Relaxed structures from a DFT study of these cases:
- the reaction AlCl3(NMe3)* + NMe3(g) → AlCl3(NMe3)2* at a top Al atom (originally bonded to 3 O) on bare α-Al2O3(0001)
- the reaction AlCl3(NMe3)2* + 3 H* (on O) → Al vacancy holding 3 H + AlCl3(NMe3)2(g) at a top Al atom (originally bonded to 3 O) on bare α-Al2O3(0001)
- the reaction Al* + 3 HCl(g) + 2 NMe3(g) → Al vacancy holding 3 H + AlCl3(NMe3)2(g) at a top Al atom (originally bonded to 3 O) on bare α-Al2O3(0001)
- the etch reaction 1/2 Al2O3(s) + 3 HCl(g) + 2 NMe3(g) → AlCl3(NMe3)2(g) + 1.5 H2O(g) of bulk Al2O3 (R-3c)
- a top Al atom (originally bonded to 3 O) carrying 3 Cl and 1 NMe3 (the surface has 3 H on its O atoms) on bare α-Al2O3(0001)
- a top Al atom (originally bonded to 3 O) carrying 3 Cl and 2 NMe3 (the surface has 3 H on its O atoms) on bare α-Al2O3(0001)

They can include metastable forms and reference structures, such as a clean host or a free molecule. Learned potentials proposed many of the starting structures, and made any amorphous part.

A slab (Al56C6Cl3H21N2O84), relaxed in r2SCAN+rVV10 with the first 35 atoms held:
172
Lattice="12.5758 0 0 -6.2879 10.891 0 0 0 27.5" pbc="T T F"
Al 0.001 0 6
Al 8.085 1.556 6
Al 3.594 3.112 6
Al -0.897 4.668 6
Al 7.187 6.224 6
Al 2.696 7.78 6
Al -1.796 9.335 6
O 11.002 0.59 6.137
O 1.299 1.069 6.137
O 3.871 1.453 6.137
O 6.511 2.146 6.137
O 9.383 2.625 6.137
O -0.621 3.009 6.137
O 2.019 3.702 6.137
O 4.892 4.181 6.137
O 7.464 4.565 6.137
O -2.472 5.258 6.137
O 0.401 5.737 6.137
O 2.972 6.121 6.137
O 5.612 6.814 6.137
O -4.091 7.293 6.137
O -1.519 7.677 6.137
O 1.121 8.369 6.137
O 3.994 8.848 6.137
O 6.565 9.233 6.137
O -3.37 9.925 6.137
O -0.498 10.404 6.137
O 2.074 10.789 6.137
Al 5.391 1.038 7.002
Al 0.899 2.594 7.002
Al 8.984 4.149 7.002
Al 4.492 5.705 7.002
Al 0.001 7.261 7.002
Al -4.491 8.817 7.002
Al 3.594 10.373 7.002
Al 2.702 0.517 7.282
Al 10.774 2.077 7.283
Al 6.29 3.631 7.285
Al 1.801 5.19 7.282
Al -2.694 6.741 7.285
Al 5.386 8.295 7.286
Al 0.899 9.855 7.286
O 4.271 0.056 8.286
O 6.795 0.554 8.28
O 9.596 0.924 8.276
O -0.214 1.613 8.281
O 2.297 2.122 8.274
O 5.108 2.483 8.266
O 7.877 3.181 8.276
O 10.399 3.674 8.29
O 0.603 4.048 8.278
O 3.364 4.719 8.289
O 5.887 5.228 8.273
O 8.701 5.612 8.289
O -1.115 6.293 8.278
O 1.398 6.784 8.279
O 4.199 7.155 8.281
O 6.977 7.85 8.279
O -3.087 8.353 8.287
O -0.283 8.712 8.28
O 2.482 9.389 8.289
O 5.001 9.886 8.29
O -4.784 10.283 8.301
Al 8.086 1.56 9.17
Al 3.617 3.096 9.172
Al -0.9 4.692 9.185
Al 7.173 6.221 9.171
Al 2.691 7.767 9.189
Al -1.778 9.338 9.19
Al 6.272 10.89 9.202
Al 0.897 2.601 9.493
Al -4.485 8.824 9.548
Al 5.4 1.036 9.614
Al 8.982 4.147 9.624
Al 4.48 5.704 9.612
Al 0.009 7.27 9.582
Al 3.58 10.353 9.585
O 3.877 1.668 10.447
O 6.703 2.044 10.448
O 9.214 2.505 10.446
O 4.691 4.066 10.45
O 8.374 0.095 10.492
O 11.172 0.449 10.473
O 1.102 1.051 10.521
O -0.568 3.186 10.508
O 2.117 3.565 10.519
O 7.467 4.805 10.461
O -2.275 5.132 10.483
O 0.203 5.662 10.485
O 2.958 6.332 10.469
O 5.791 6.71 10.455
O 8.309 7.236 10.496
O -1.497 7.883 10.482
O 1.286 8.257 10.498
O 3.811 8.745 10.5
O 6.616 9.435 10.526
O -3.221 9.807 10.525
O -0.69 10.294 10.474
Al 10.745 2.048 11.442
Al -2.678 6.738 11.445
Al 2.74 0.544 11.521
Al 6.29 3.641 11.453
Al 1.794 5.202 11.51
Al 5.374 8.254 11.513
Al 0.889 9.877 11.498
Al 8.08 1.577 11.748
Al 12.564 0.004 11.821
Al 3.635 3.115 11.762
Al -0.935 4.69 11.791
Al 7.153 6.191 11.751
Al 2.703 7.761 11.777
Al -1.781 9.362 11.795
Al 0.898 2.602 12.139
Al -4.495 8.823 12.409
O 7.706 3.126 12.549
O 4.138 0.005 12.647
O 6.948 0.488 12.632
O 9.596 1.137 12.629
O -0.413 1.563 12.588
O 2.466 2.026 12.565
O 5.146 2.693 12.614
O 10.497 3.544 12.597
H 8.456 3.738 12.611
O 0.601 4.239 12.596
O 3.21 4.644 12.597
O 6.029 5.114 12.603
O 8.715 5.766 12.573
O 4.211 7.314 12.645
O 6.794 7.727 12.619
O -2.917 8.217 12.611
O 2.285 9.293 12.637
O 5.156 9.767 12.642
O -4.753 10.488 12.618
O -1.314 6.206 12.656
O 1.573 6.67 12.654
Al -0.002 7.27 12.715
O -0.272 8.934 12.651
Al 3.579 10.365 12.735
Al 5.403 1.072 13.086
Al 4.485 5.677 13.068
H -1.803 3.201 13.451
H 8.89 6.075 13.464
H 6.985 4.413 14.545
H 2.533 3.636 14.604
H 2.756 1.889 14.805
H 7.545 2.771 14.845
C 2.32 2.78 15.242
C 7.561 3.786 15.223
H 8.601 4.132 15.248
H 1.235 2.642 15.297
Cl 5.32 1.416 15.528
Cl 4.535 5.362 15.463
H 6.886 5.936 16.509
N 2.856 2.998 16.61
Al 4.919 3.411 16.576
N 6.996 3.825 16.595
H 2.17 4.999 16.598
H 3.106 0.929 16.971
H 7.528 1.826 17.037
C 2.08 4.112 17.219
C 7.286 5.167 17.165
H 8.37 5.291 17.238
H 1.492 1.564 17.335
H 8.812 3.023 17.307
H 1.028 3.817 17.264
C 2.564 1.77 17.396
C 7.74 2.827 17.407
H 2.448 4.316 18.222
H 6.841 5.254 18.153
H 2.854 1.915 18.433
H 7.448 2.904 18.45
Cl 4.917 3.513 18.75

A molecule (AlC6Cl3H18N2), relaxed in r2SCAN+rVV10:
30
AlC6Cl3H18N2
Al 0 -0.001 0.001
Cl 0.969 -1.304 -1.446
Cl -2.154 -0.097 0.279
Cl 1.185 1.4 1.167
N -0.268 1.516 -1.547
C -1.087 0.995 -2.665
C -0.949 2.714 -1.004
C 1.036 1.946 -2.1
H -2.063 0.7 -2.289
H -0.592 0.131 -3.102
H -1.207 1.773 -3.426
H -1.925 2.429 -0.618
H -1.071 3.458 -1.798
H -0.351 3.134 -0.2
H 1.646 2.362 -1.302
H 0.875 2.706 -2.872
H 1.544 1.088 -2.534
N 0.268 -1.516 1.547
C -0.42 -2.775 1.181
C 1.703 -1.823 1.746
C -0.283 -1.056 2.842
H -0.009 -3.152 0.247
H -1.482 -2.582 1.057
H -0.272 -3.518 1.972
H 2.125 -2.193 0.815
H 1.81 -2.585 2.526
H 2.226 -0.919 2.047
H 0.227 -0.146 3.148
H -0.135 -1.832 3.6
H -1.345 -0.855 2.73
